DFT results

RPBE-D3//r2SCAN+rVV10 run on CoCp2 adsorbed on Si(110), with one H on each top Si atom, coverage 0.80 per nm², intact (remark: not checked against measurements) finished: ΔE_ads (negative means binding) = -0.35 eV
DFT-r2SCAN run on C1 Ti1 (Fm3̄m), Ca diffusing by the vacancy mechanism, on Ti's site, paired with a vacancy of Ti finished: net Bader charge of the Ca atom in the transition state = 1.25 e, magnetic moment of Ca at the transition state = 0 μ_B, relaxation volume at the saddle point = 11.8 Å³, shortest Ca-C interatomic distance at the saddle point = 2.32 Å, shortest Ca-Ti interatomic distance at the saddle point = 2.99 Å
HISS run on H interstitial near the Si(001) interface with HfSiO₄, 0.1 Å into the Si from interface 2, the lower (001) face of Si against HfSiO4, bonded to 1 O at charge +1, bonded to 1 Si at charge -1 (remark: one site in one model; a metastable level in HSE06; its rebonding leaves an atom further out short of a bond; the same calculation in HSE06 missed its lab check) finished: trap energy E_T − E_V for the +1/0 transition, referenced to the Si valence band = 1.17 eV, trap energy E_T − E_V for the 0/-1 transition, referenced to the Si valence band = 0.82 eV
HISS run on CaF2 (Fm-3m), vacancy of Ca, net spin 1 μB at charge -1 and 0 μB at charge -2 (remark: one vibration describes it poorly; from an extrapolated curve; such barriers missed their lab check, and real ones can be far lower) finished: hole capture barrier E_b (classical, CCD, initial charge state q = -2) = 0.09 eV
DFT-r2SCAN run on bismuth diffusion along the CSL heterointerface of Cu(111) and N-terminated TaN(0001) in the WC structure, matched at 4:3 surface cells, rotated by 30°, TaN strained by -0.6% and -0.6% (remark: this method missed its lab check; an idealized interface) finished: activation enthalpy of diffusion in the [1̄01] direction, including any defect formation enthalpy = 1.24 eV, activation enthalpy of diffusion in the [12̄1] direction, including any defect formation enthalpy = 1.24 eV, minimum activation energy over directions, referenced to bulk diffusion = -0.22 eV, difference between grain-boundary and bulk activation energies plus segregation energy (lowest-barrier direction) = -0.32 eV
detailed balance with unit sticking on r2SCAN+rVV10//rev-vdW-DF2 run on Al(hfac)I2 adsorbed on Al/Cu-terminated η2-CuAl(001) (axes b < c < a), hfac: hexafluoroacetylacetonate (remark: the same calculation in rev-vdW-DF2 missed its lab check on binding energies) finished: log10 of the thermal desorption rate constant k_des in s⁻¹ at 200 °C = -14.3, log10 of the thermal desorption rate constant k_des in s⁻¹ at 300 °C = -8.5, log10 of the thermal desorption rate constant k_des in s⁻¹ at 400 °C = -4.4
DFT-r2SCAN run on B at the Σ9 (114)[11̄0] symmetric tilt grain boundary in fcc Rh, interstitial, 0.82 solute atoms per nm² finished: shortest B–Rh interatomic distance = 2.03 Å, B solute Bader net charge = 0.25 e, expansion normal to the boundary relative to the clean boundary = 0.05 Å
optB88-vdW//rev-vdW-DF2 run on the reaction SiHBr* → SiBr* + H* on Si-terminated ZrSi2(021) (axes c < a < b) (remark: not checked against measurements) finished: reaction energy with each species adsorbed separately = -0.54 eV
rev-vdW-DF2 run on (0001) surface of β-Si₃N₄ bearing 6.0 NH₂ and 6.0 NH per square nanometer, band of the symmetric N-H stretch of weakly hydrogen-bonded NH2 bonded to Si (7 modes per cell) at the reacting site before the step N-H* + HfI4 → N-HfI3* + HI, 1.5 nm² cell finished: mean length of the bonds involved in the stretch = 1.021 Å
r2SCAN+rVV10 run on H-passivated AlN(0001), except at the reaction site, reaction AlCH3(g) + NH2* → NH(AlH(CH3))* (insertion in a surface bond) at a surface Al atom, H on three top atoms in four, a neighbouring Al bears H, 1.00 nm² cell (remark: not checked against measurements; the path was followed in a higher electronic state; the surface has already gained unpaired spins; the surface rearranged as it relaxed) finished: adsorption energy before reaction, E(adsorbed) − E(separated) = -2.45 eV
DFT-PBEsol run on α-cristobalite SiO2(101) with 4.9 single silanols per nm², band of the rock of CH3 bonded to Si (mixed with the antisymmetric Si-C stretch of CH3 bonded to Si; the 2nd highest in wavenumber of 3 such; 2 modes per cell) at the reacting site before the step O-SiMe3* + SiH2Cl2 → O-SiH2Cl* + SiMe3Cl (earlier: SiMe3(NMe2) binds at O-H and loses NMe2 as HNMe2), 1.6 nm² cell (remark: not checked against measurements; rough, from few k-points) finished: infrared intensity per cell, sum of the two in-plane polarizations = 96 km/mol
r2SCAN+rVV10 run on Ru(0001) with 0.25 ML of O in hcp hollows, (2×2), band of the skeletal bend at CH bonded to two C and Ru (mixed with the antisymmetric Ru-C stretch of CH bonded to two C and Ru; 3 modes per cell) at the reacting site after the step RuCp2 → C10H9Ru* + H* (RuCp2 dissociates at a C-H bond of a ring), 1.0 nm² cell (remark: not checked against measurements; the product may have lower forms) finished: integrated IR absorption intensity per cell, polarised along the surface normal = 0.3 km/mol
r2SCAN+rVV10 run on pristine α-Al₂O₃(0001), band of the symmetric C-H stretch of CH3 bonded to Si (2 modes per cell) at the reacting site after the step SiMe2(NMe2)2 → SiMe2(NMe2)* + NMe2*, 1.4 nm² cell (remark: not checked against measurements; other bonds also changed, which the equation doesn't show; the product may have lower forms) finished: integrated IR absorption intensity per cell, polarised along the surface normal = 11 km/mol
r2SCAN+rVV10//rev-vdW-DF2 run on reaction Hf(NH)I* + H* → Hf(NH)* + HI* on the Hf/N-terminated HfN(100) surface (remark: the same calculation in rev-vdW-DF2 missed its lab check; freeing the products takes more than this barrier; probably too high; only an estimate, as no saddle converged; a reactant or product has no intact minimum) finished: activation energy E_a (reference: reactants adsorbed separately) = 3.66 eV
B3LYP-D4/C-PCM run on the first intermediate in the aqueous cleavage of the Si-Si bond of SiF3-SiH2OH (a cluster model of silicon) by water, 3 further explicit waters, in pure water, associative path; at this point: adduct finished: distance between the central Si and the leaving Si = 2.343 Å, new-bond length d(Si–O) = 1.692 Å, angle of the new bond relative to the bond to the leaving group = 121 °
ωB97M-V/SMD//B3LYP-D4 run on aqueous reaction Si(NH₂)₂(OH)-N(SiH₃)₂ + H₂PO₄⁻ (Si–N scission, SiN_x cluster model), 3 further explicit waters, etchant at 1 mol/L, an alternative to the lowest path found, associative path (remark: this method missed its lab check; ωB97M-V's Si-N barriers are far below those from measured etch rates) finished: Gibbs energy of activation at 25 °C taken as the largest increase from the reactants or any preceding minimum = 35.9 kJ/mol